Formula  Space group  System  Method  Ionisation energy [eV]
zinc tin nitride (11-20) surface  R3m  slab thickness = 6.8 Å  PBE  5.22
CdHgSSe  R3m  (11-20) surface, 4.2 Å film  HSEsol  6.20